Computed values

formula  symmetry  case  functional  remark  isotropic ²⁹Si hyperfine coupling a [MHz]  axial ²⁹Si hyperfine coupling b (A∥ = a + 2b) [MHz]
Si (silicon)  -  Sc(i), charge 0, spin 3/2, about Td symmetry, nucleus: Si with 4 Si at 2.35 to 2.36 Å, 8.06 Å from the atom with the most spin, mean of 24 alike  r2SCAN on HSE06 geometries  the ground state is unsure; sensitive to the k-mesh; the isotropic part lacks core polarization  -4.05  -0.07
3C-silicon carbide  F-43m  C(i), 3C polytype, charge +1, spin 1/2, about D2 symmetry, nucleus: Si with 4 C at 1.86 to 1.89 Å, 4.4 Å from the atom with the most spin, mean of 4 alike  r2SCAN on HSE06 geometries  the isotropic part lacks core polarization  -16.4  -1.71